Simulation summary

## quartz (SiO2) in P3_221, defect pair of an arsenic dopant on a silicon site and the hydrogen interstitial, net magnetization 1 μB (q = -1), 0 μB (q = -2), metastable geometry for q = -1
HISS results
remark: one charge is never the lowest (negative U); the pair isn't bound at some charges; one vibration describes it poorly; such barriers missed their lab check, and real ones can be far lower
classical barrier for electron capture at charge state -1 (configuration-coordinate diagram): 0.01 eV
non-radiative electron-capture barrier by Marcus theory, starting from charge state -1: 0.01 eV

## monoclinic Ga2O3, carbon dopant on an oxygen site, O site type: 3 × Ga at mean 1.87 Å, spin polarization 0 μB at q = +2 and 1 μB at q = +1, metastable minimum used for q = +2
HSE06 results
remark: one charge is never the lowest (negative U); a lower electronic state was found; the host also self-traps holes; such barriers missed their lab check, and real ones can be far lower
classical barrier to hole trapping by the defect in charge state +1, from configuration-coordinate curves: 0.00 eV
Marcus hole-capture barrier, q = +1: 0.00 eV

## InGaZnO4 in P2/m, defect pair of a silicon dopant on a gallium site and an oxygen-site vacancy, cation-ordered structure, O site coordinated by 2 Ga + 2 Zn, average distance 1.99 Å, total magnetic moment 1 μB for q = +2 and 0 μB for q = +1, metastable configuration for q = +2
r2SCAN results
remark: one charge is never the lowest (negative U); the pair isn't bound at some charges; such barriers missed their lab check, and real ones can be far lower
classical barrier for electron capture at charge state +2 (configuration-coordinate diagram): 0.00 eV
non-radiative electron-capture barrier by Marcus theory, starting from charge state +2: 0.00 eV
classical barrier to hole trapping by the defect in charge state +1, from configuration-coordinate curves: 0.05 eV
Marcus hole-capture barrier, q = +1: 0.04 eV

## monoclinic HfO2 in P21/c, Ir on Hf's site, net spin 1 μB at charge 0 and 0 μB at charge -1
DD-r2SCAN results
remark: such barriers missed their lab check, and real ones can be far lower
classical barrier for electron capture at charge state 0 (configuration-coordinate diagram): 1.93 eV
non-radiative electron-capture barrier by Marcus theory, starting from charge state 0: 2.00 eV

## beta-Si3N4, arsenic dopant on a silicon site, M_tot = 0 μ_B at q = +1, M_tot = 1 μ_B at q = 0
HSE06 results
remark: one charge is never the lowest (negative U); such barriers missed their lab check, and real ones can be far lower
classical barrier for electron capture at charge state +1 (configuration-coordinate diagram): 0.22 eV
non-radiative electron-capture barrier by Marcus theory, starting from charge state +1: 0.06 eV
classical barrier to hole trapping by the defect in charge state 0, from configuration-coordinate curves: 0.92 eV
Marcus hole-capture barrier, q = 0: 0.79 eV

## wurtzite GaN in P63mc, Sn on Ga's site next to a vacancy of N, net spin 0 μB at charge +2 and 1 μB at charge +1
r2SCAN results
remark: from an extrapolated curve; such barriers missed their lab check, and real ones can be far lower
classical barrier for electron capture at charge state +2 (configuration-coordinate diagram): 0.00 eV
non-radiative electron-capture barrier by Marcus theory, starting from charge state +2: 0.01 eV
Marcus hole-capture barrier, q = +1: 0.57 eV

## alpha-Al2O3, ruthenium dopant on an aluminum site, M_tot = 3 μ_B at q = +2, M_tot = 2 μ_B at q = +1
HSE06 results
remark: such barriers missed their lab check, and real ones can be far lower
classical barrier to hole trapping by the defect in charge state +1, from configuration-coordinate curves: 0.05 eV
Marcus hole-capture barrier, q = +1: 0.04 eV

## Si, yttrium interstitial, M_tot = 2 μ_B at q = +1, M_tot = 3 μ_B at q = 0
HISS results
remark: the spin is unsure; from an extrapolated curve; such barriers missed their lab check, and real ones can be far lower
classical barrier for electron capture at charge state +1 (configuration-coordinate diagram): 0.16 eV